DFT results

| crystal | system | theory | remark | result |
|---|---|---|---|---|
| bare NiAl(110) surface | surface Al atom (bonded to 6 Ni and 4 Al, and to F of the adsorbate; 0.1 Å above the adsorbate-free surface's top heavy atom) beside intact adsorbed TiF4, 1.08 nm⁻² coverage | r2SCAN ΔSCF on r2SCAN+rVV10 geometries | its lab check passed, but had no case like this; its calibration, in a metal, may not carry over | Al 2p3/2 XPS peak position on a Fermi-referenced binding-energy scale calibrated with one measured line 72.99 eV |
| AlN(0001), with three F for every four top Al atoms | surface Al atom (bonded to 3 N and F; 1.9 Å below the adsorbate-free surface's top heavy atom; one of 2 alike) beside reacted SiCl4 (split into Cl3Si (on F) and Cl (on Al)), coverage 1.00 per nm² | r2SCAN ΔSCF on r2SCAN+rVV10 geometries | its lab check passed, but had no case like this; the slab has an unscreened polarization field; the slab's own field lowers the top's lines by roughly 0.55 eV against the substrate's; its calibration, in a metal, may not carry over; other products may be lower | BE(Al 2p3/2) relative to E_vac of the surface prior to adsorption (single-line experimental calibration) 80.81 eV |
| amorphous Al2O3 with 7.2 OH groups/nm² | Al atom (bonded to 3 C, and to O of the surface) of intact adsorbed AlEt3, 0.90 nm⁻² coverage | r2SCAN ΔSCF on r2SCAN+rVV10 geometries | its lab check passed, but had no case like this; one small patch, and a learned potential made the glass; the surface is metastable, as it has a lower form; its calibration, in a metal, may not carry over | BE(Al 2p3/2) relative to E_vac of the surface prior to adsorption (single-line experimental calibration) 76.87 eV |
| bare RuAl(110) surface | surface Al atom (bonded to 6 Ru and 3 Al, and to S of the adsorbate; level with the adsorbate-free surface's top heavy atom) beside adsorbed atomic S, 1.00 nm⁻² coverage | r2SCAN ΔSCF on r2SCAN+rVV10 geometries | its lab check passed, but had no case like this; its calibration, in a metal, may not carry over | Al 2p3/2 XPS peak position on a Fermi-referenced binding-energy scale calibrated with one measured line 72.19 eV |
| hydroxylated α-cristobalite SiO2(101) (single silanols, 4.9 OH/nm²) | Al atom (in C2H5Al; bonded to 2 C, and to 2 O of the surface) of the adsorbed product of the step O-AlMe2* + H → O-AlMe(CH2)* + H2 (earlier: AlMe3 monomer binds at O-H and loses Me as CH4), 0.61 nm⁻² coverage | PBEsol ΔSCF on r2SCAN+rVV10 geometries | its lab check passed, but had no case like this; its calibration, in a metal, may not carry over; the product may have lower forms | BE(Al 2p3/2) relative to E_vac of the surface prior to adsorption (single-line experimental calibration) 79.13 eV |